Computed values

initially unpassivated, dimerized silicon (100) in the buckled p(2×2) structure, after adsorbing 6.8 nitrogen atoms per nm², 1.18 nm² slab cell by r2SCAN+rVV10 (remark: a rebuilt layer, which a real surface needn't reach; from a provisional projection) → average N–Si ICOHP of added N bonded to 3 Si -7.43 eV, ICOBI-derived mean bond order of N–Si bonds formed by added N having 3 Si in the first coordination shell 0.80